DFT results

## half-Heusler NiScSb
DFT-r2SCAN results
volume: 18.7 Å³/atom